Simulation summary

bare NiSi(010), in the setting Pnma, whose b is the shortest axis, reaction MoO2Cl2 → MoOCl2* + O* at a full inhibitor layer of (dimethylamino)trimethylsilane (bound by SiMe3(NMe2) → SiC5H14N* + ½ H2; 0.9 per nm²), 1.13 nm² cell, gas at 10 Pa / transition-state theory on rev-vdW-DF2//r2SCAN+rVV10 (remark: not checked against measurements; from a constrained structure, not a true saddle; the slab has a lower form; with estimated vibrations) / log10 of the reverse rate constant in s⁻¹ at 400 °C 11.3 / log10 of the forward rate per site in s⁻¹ at 400 °C, ignoring the reverse reaction 4.2
bare W(110), reaction Hf(MeCp)2Me2 → C14H19Hf* + H* (by C-H scission; Hf(MeCp)2Me2 = dimethylbis(methylcyclopentadienyl)hafnium) at a full inhibitor layer of butanethiol (bound by BuSH → C4H9S* + ½ H2; 6.1 per nm²), less one molecule per cell,, 1.48 nm² cell, gas at 10 Pa / transition-state theory on r2SCAN+rVV10 (remark: not checked against measurements; a product has no bond to the surface, and might desorb; the reference layer relaxed to a lower form; with estimated vibrations) / log10 of the reverse rate constant in s⁻¹ at 250 °C 1.5
bare ruthenium(0001), reaction C6H17N2Si* → CH2* + C5H15N2Si* at a full inhibitor layer of bis(dimethylamino)dimethylsilane (bound by SiMe2(NMe2)2 → SiC6H17N2* + ½ H2; 1.9 per nm²), 1.57 nm² of surface per supercell / transition-state theory on optB88-vdW//r2SCAN+rVV10 (remark: r2SCAN+rVV10 missed its lab check on layers' densities and losses; the products may lie far above their lowest places; with estimated vibrations) / log10 of the reverse rate constant in s⁻¹ at 250 °C 7.1
non-crystalline HfO2 with an areal fluorine density of 6.7 atoms nm⁻², reaction F* + HfCl4 → Cl* + HfFCl3, lateral cell area 1.19 nm², under 10 Pa of gas / transition-state theory on optB88-vdW//r2SCAN+rVV10 (remark: r2SCAN+rVV10 missed its lab check on sticking probabilities; one patch of a glass that a learned potential made; the saddle may be that of another motion; the slab has a lower form) / log10 of the reverse rate constant in s⁻¹ at 250 °C 7.7
bare Mo(110), reaction MoO2Cl2 → MoOCl2* + O* at a full inhibitor layer of hexanethiol (bound by HexSH → C6H13S* + ½ H2; 5.9 per nm²), less one molecule per cell,, 1.54 nm² cell, gas at 10 Pa / transition-state theory on rev-vdW-DF2//r2SCAN+rVV10 (remark: not checked against measurements; from a constrained structure, not a true saddle; the inhibitors move aside, over an unknown barrier; the reference layer relaxed to a lower form; the top may be a constrained point on the way into the layer; with estimated vibrations) / log10 of the reverse rate constant in s⁻¹ at 400 °C -13.3 / decadic logarithm of the reaction probability per incident molecule at 400 °C -5.0
bare copper(111), reaction Ru(EtCp)(dmpd) → C14H19Ru* + H* (by C-H scission; Ru(EtCp)(dmpd) = (2,4-dimethylpentadienyl)(ethylcyclopentadienyl)ruthenium) at a full inhibitor layer of butanethiol (bound by BuSH → C4H9S* + ½ H2; 6.1 per nm²), less one molecule per cell,, lateral cell area 1.48 nm², under 10 Pa of gas / transition-state theory on rev-vdW-DF2//r2SCAN+rVV10 (remark: not checked against measurements; a product has no bond to the surface, and might desorb; an unconfirmed saddle; with estimated vibrations) / log10 of the reverse rate constant in s⁻¹ at 250 °C -5.5
bare β-Mo2N(001), reaction MoCl5 → MoCl4* + Cl*, 1.44 nm² cell, gas at 10 Pa / transition-state theory on r2SCAN+rVV10 (remark: this method missed its lab check on sticking probabilities; its electronic state is in doubt; r2SCAN+rVV10's magnetism here may be an artefact; the slab has a lower form) / log10 of the reverse rate constant in s⁻¹ at 250 °C 4.6
bare TiN(100) surface, reaction [C4H9S]* + GaMe3 → Me* + [C4H9S]GaMe2 (GaMe3 = trimethylgallium) at a full inhibitor layer of butanethiol (bound by BuSH → C4H9S* + ½ H2; 5.6 per nm²), lateral cell area 1.78 nm², under 10 Pa of gas / transition-state theory on r2SCAN+rVV10 (remark: not checked against measurements; from a constrained structure, not a true saddle; in the adsorbed product the ligand only bridges to the surface; the products lie above the transition state; the reference layer relaxed to a lower form; the top may be a constrained point on the way into the layer; with estimated vibrations) / log10 of the reverse rate constant in s⁻¹ at 250 °C 8.7
monoclinic ZrO2(-111), hydroxylated (4.5 bridging OH per nm²), reaction O-H* + Zr(NMe2)4 → O-Zr(NMe2)3* + HNMe2 (Zr(NMe2)4 = tetrakis(dimethylamido)zirconium) at a full inhibitor layer of butanethiol (bound by BuSH + OH* → C4H9S* + H2O; 3.0 per nm²), lateral cell area 1.33 nm², under 10 Pa of gas / transition-state theory on ωB97M-V//r2SCAN+rVV10 (remark: not checked against measurements; an unconfirmed saddle; other bonds change too; the true top may be higher; with estimated vibrations) / log10 of the reverse rate constant in s⁻¹ at 250 °C 10.8 / decadic logarithm of the reaction probability per incident molecule at 250 °C -1.2
bare Ir(111), reaction MoF6 → MoF5* + F*, 1.02 nm² cell, gas at 10 Pa / transition-state theory on optB88-vdW//r2SCAN+rVV10 (remark: r2SCAN+rVV10 missed its lab check on sticking probabilities; a higher saddle may lie on the way; the product is barely a minimum; the saddle may be that of another motion) / log10 of the reverse rate constant in s⁻¹ at 250 °C 11.9
hydroxylated wurtzite ZnO(0001) (5.6 bridging OH/nm²), reaction MoF6 → MoF5* + F*, lateral cell area 1.08 nm², under 10 Pa of gas / transition-state theory on r2SCAN+rVV10 (remark: this method missed its lab check on sticking probabilities; other bonds change too; the polar slab has an unscreened field) / log10 of the reverse rate constant in s⁻¹ at 250 °C 8.1
bare Pt(111), reaction C5H14NSi* → CH2* + C4H12NSi* at a full inhibitor layer of (dimethylamino)trimethylsilane (bound by SiMe3(NMe2) → SiC5H14N* + ½ H2; 1.8 per nm²), 1.67 nm² cell / transition-state theory on r2SCAN+rVV10 (remark: this method missed its lab check on layers' densities and losses; the products may lie far above their lowest places; with estimated vibrations) / log10 of the reverse rate constant in s⁻¹ at 250 °C 5.7